DFT results

1. SSe4Sn5 in #12: DFT-PBEsol shortest S–X distance (X in the first shell) 2.895 Å, first-shell S bond distance (max.) 2.903 Å
2. TaW2ReS8 in Cm: r2SCAN+D3(BJ) shortest S–X distance (X in the first shell) 2.385 Å, first-shell S bond distance (max.) 2.439 Å
3. AlLaS3 in #167: DFT-HSE06 (remark: doubtful: the cell's symmetry or starting geometry may have kept it from a lower structure) shortest S–X distance (X in the first shell) 2.398 Å, first-shell S bond distance (max.) 2.398 Å
4. OsS2Br12 in C2/m: r2SCAN+rVV10 shortest S–X distance (X in the first shell) 2.200 Å, first-shell S bond distance (max.) 2.279 Å
5. NbSTe in Cm: r2SCAN+rVV10 shortest S–X distance (X in the first shell) 2.418 Å, first-shell S bond distance (max.) 2.526 Å
6. MoS2Se2Sn in #6: r2SCAN+rVV10 shortest S–X distance (X in the first shell) 2.269 Å, first-shell S bond distance (max.) 2.405 Å
7. GeLi4S6Si in #8: DFT-HSE06 shortest S–X distance (X in the first shell) 2.069 Å, first-shell S bond distance (max.) 2.536 Å
8. Ge4S2SeSn4Te5 in #10: DFT-r2SCAN shortest S–X distance (X in the first shell) 2.784 Å, first-shell S bond distance (max.) 2.820 Å
9. Cu4STe5Zr2 in #8: DFT-HSE06 shortest S–X distance (X in the first shell) 2.293 Å, first-shell S bond distance (max.) 2.538 Å
10. Pb5S2Se2Te in C2/m: DFT-HSE06 shortest S–X distance (X in the first shell) 2.904 Å, first-shell S bond distance (max.) 3.107 Å
11. CdPbS6Sn4 in #10: DFT-r2SCAN shortest S–X distance (X in the first shell) 2.739 Å, first-shell S bond distance (max.) 3.107 Å
12. Pb8S5SeTe2 in #10: DFT-HSE06 shortest S–X distance (X in the first shell) 2.963 Å, first-shell S bond distance (max.) 3.063 Å
13. Pb2Cd2SSe3 in Cm: DFT-HSE06 shortest S–X distance (X in the first shell) 2.789 Å, first-shell S bond distance (max.) 2.991 Å
14. Cd2SSe3Te2Zn4 in #8: DFT-HSE06 shortest S–X distance (X in the first shell) 2.345 Å, first-shell S bond distance (max.) 2.561 Å
15. O5PdS2 in #15: rev-vdW-DF2 shortest S–X distance (X in the first shell) 1.517 Å, first-shell S bond distance (max.) 1.700 Å
16. S4SeSn8Te3 in #12: DFT-r2SCAN shortest S–X distance (X in the first shell) 2.857 Å, first-shell S bond distance (max.) 3.162 Å
17. Nb3S7TeW in #6: r2SCAN+rVV10 shortest S–X distance (X in the first shell) 2.397 Å, first-shell S bond distance (max.) 2.493 Å
18. C10H4Br2N4S4 in #14: r2SCAN+D3(BJ) shortest S–X distance (X in the first shell) 1.558 Å, first-shell S bond distance (max.) 1.729 Å
19. S in C2/c: HSE06+D3 shortest S–X distance (X in the first shell) 2.021 Å, first-shell S bond distance (max.) 2.055 Å
20. BeCd5S3Te3 in #8: DFT-r2SCAN shortest S–X distance (X in the first shell) 2.102 Å, first-shell S bond distance (max.) 2.581 Å
21. C7H7NO2S4 in #14: HSE06+D3 shortest S–X distance (X in the first shell) 1.709 Å, first-shell S bond distance (max.) 1.750 Å